Calculated properties

formula & symmetry & case & functional & result \\
\hline
Hf-Co-Ni-Al compound HfCo$_2$Ni$_2$Al$_3$ & #115 & - & PBEsol & formation enthalpy -0.58 eV per atom \\
stibnite diantimony trisulfide & - & +0.75% uniaxial strain along [001] & rev-vdW-DF2 & directionally averaged hole effective mass (harmonic mean) 0.852 m_0; ΔE vs. the undeformed cell 0.181 meV per atom; σ (uniaxial, tension positive) 0.328 GPa \\
lanthanum molybdenum oxide La$_2$Mo$_4$O$_{15}$ & #14 & -0.5% biaxial strain in the (001) plane & r²SCAN & V/N 14.7 Å3/atom \\
copper nickel oxide CuNiO$_2$ & #47 & -0.5% uniaxial strain along [010] & HSE06 & electronic DOS in a window of about ±0.4 eV centered on the Fermi energy 0.202 states/eV per atom \\
CdHg$_2$S$_2$Se & #160 & - & Stillinger-Weber (force field) & second-order elastic constant C$_{44}$ 23.93 GPa; Poisson's ratio (Voigt–Reuss–Hill average) 0.313; v$_L$ (polycrystal) 3.734 km/s; transverse acoustic velocity v$_T$ in polycrystalline form 1.950 km/s; elastic-constant Debye temperature T$_D$ 219.3 K \\
Nb2Rh2TlSb & I-42d & - & r²SCAN & incompressibility 166 GPa \\
L12 Fe3Ga & Pm-3m & +1.5% uniaxial strain along [111], other dimensions held & r²SCAN & computed electronic band gap 0.00 eV \\
nickel platinum palladium silicide NiPtPdSi$_3$ & #99 & at 20 GPa & r²SCAN & lattice parameter a 2.856 Å; unit-cell edge length c 8.847 Å; mass density 10.23 g/cm^3; mean nearest-neighbour distance 2.467 Å; average distance from the Ni site to its 8 nearest neighbors 2.383 Å \\
PbSrPBr & R3m & - & rev-vdW-DF2 & average electron effective mass 0.26 m_0 \\
ordered Cd$_{0.75}$Zn$_{0.25}$Se & #12 & - & PBEsol & V/N 21.5 Å3/atom \\
hafnium ruthenium bromide HfRuBr$_6$ & #162 & - & rev-vdW-DF2 & lowest optical phonon frequency at Γ (imaginary shown as negative) -32.99 cm⁻¹ \\
Ge6SSe3Te2 & P3m1 & - & HSE06 & V/N 24.1 Å3/atom \\
scandium indium aluminum oxide ScInAl$_2$O$_6$ & #164 & - & LDA & computed direct band gap 3.204 eV \\
Ti-Pd compound Ti$_5$Pd$_2$ & #139 & - & r²SCAN & mass density 6.551 g/cm^3; mean nearest-neighbour distance 2.693 Å; lattice parameter a 3.341 Å; unit-cell edge length c 20.53 Å; d$_{avg}$ (Ti site to first-shell neighbours) 2.944 Å \\
silver erbium sulfide AgErS$_2$ & #166 & - & PBEsol & net magnetic moment μ 0.73 μB per atom \\
C$_4$F$_6$ & #166 & +2% biaxial strain in the (0001) plane & r2SCAN+D3(BJ) & V/N 14.2 Å3/atom \\